DFT results

When NO2 (P-1) (at 4.5 GPa) is calculated with HSE06+D3, the conduction-band effective mass is 2.01 m₀.